DFT results

Calculations on ZrNb2ReS8 (space group P3m1, trigonal) ((0001) plane strained biaxially by -1.6%) with PBEsol+DMFT yield a largest lasting moment of a d shell in the paramagnet of 0.266 μB, a largest instantaneous moment of a d shell of 1.695 μB and a mass enhancement of the quasiparticles of 1.127.
With PBEsol+DMFT, we obtain for Mo3Ag (space group Pm-3n, cubic) a largest lasting moment of a d shell in the paramagnet of 0.098 μB, a largest instantaneous moment of a d shell of 1.781 μB and a mass enhancement of the quasiparticles of 1.121.
Calculations on Fe5Ga (space group Cmmm, orthorhombic) with PBEsol+DMFT yield a largest lasting moment of a d shell in the paramagnet of 2.119 μB and a largest instantaneous moment of a d shell of 2.489 μB.
With PBEsol+DMFT, we obtain for Mg2Ti4CN (space group P-3m1, trigonal) a largest lasting moment of a d shell in the paramagnet of 0.139 μB, a largest instantaneous moment of a d shell of 1.592 μB and a mass enhancement of the quasiparticles of 1.168.
Calculations on Fe2RuIn3 (space group P4/mmm, tetragonal) with PBEsol+DMFT yield a largest lasting moment of a d shell in the paramagnet of 1.747 μB, a largest instantaneous moment of a d shell of 2.264 μB and a mass enhancement of the quasiparticles of 3.827.
Calculations on Ba2V2Se2OF2 (space group I4/mmm, tetragonal) ([100] axis strained by +1.5%, remaining dimensions unchanged) with PBEsol+DMFT (remark: not the ground state) yield a largest lasting moment of a d shell in the paramagnet of 2.918 μB and a largest instantaneous moment of a d shell of 3.018 μB.
Calculations on Sc2TiB6 (space group P6/mmm, hexagonal) with PBEsol+DMFT yield a largest lasting moment of a d shell in the paramagnet of 0.064 μB, a largest instantaneous moment of a d shell of 1.535 μB and a mass enhancement of the quasiparticles of 1.038.
Calculations on SrRhGa (space group P4/nmm, tetragonal) with PBEsol+DMFT yield a largest lasting moment of a d shell in the paramagnet of 0.032 μB, a largest instantaneous moment of a d shell of 1.112 μB and a mass enhancement of the quasiparticles of 1.029.
Calculations on ZrTiSi (space group I4/mmm, tetragonal) ((001) plane strained biaxially by -1.2%) with PBEsol+DMFT yield a largest lasting moment of a d shell in the paramagnet of 0.275 μB, a largest instantaneous moment of a d shell of 1.657 μB and a mass enhancement of the quasiparticles of 1.215.
With PBEsol+DMFT, we obtain for MgPt2Ni (space group Cmmm, orthorhombic) (+6.75% shear, axes [010] and [100]) a largest lasting moment of a d shell in the paramagnet of 0.330 μB, a largest instantaneous moment of a d shell of 1.052 μB and a mass enhancement of the quasiparticles of 1.682.
Calculations on Sc2Co3Ga (space group R-3m, rhombohedral) (P = 10 GPa) with PBEsol+DMFT yield a largest lasting moment of a d shell in the paramagnet of 0.235 μB, a largest instantaneous moment of a d shell of 1.427 μB and a mass enhancement of the quasiparticles of 1.360.
With PBEsol+DMFT, we obtain for Ta2FeCoPt4 (space group Cmmm, orthorhombic) a largest lasting moment of a d shell in the paramagnet of 2.146 μB and a largest instantaneous moment of a d shell of 2.488 μB.
With PBEsol+DMFT, we obtain for Pt2Pd2Cd (space group Immm) a largest lasting moment of a d shell in the paramagnet of 0.057 μB, a largest instantaneous moment of a d shell of 0.694 μB and a mass enhancement of the quasiparticles of 1.055.
Calculations on Mn3Fe2NiAl6 (space group Cmmm, orthorhombic) with PBEsol+DMFT yield a largest lasting moment of a d shell in the paramagnet of 2.416 μB and a largest instantaneous moment of a d shell of 2.838 μB.
With PBEsol+DMFT, we obtain for gallium niobate (space group I-4, tetragonal) (at the lattice parameters of GaVO4) a largest lasting moment of a d shell in the paramagnet of 0.042 μB and a largest instantaneous moment of a d shell of 1.387 μB.
With PBEsol+DMFT, we obtain for CrAu5 (space group Pmmm, orthorhombic) a largest lasting moment of a d shell in the paramagnet of 4.473 μB and a largest instantaneous moment of a d shell of 4.537 μB.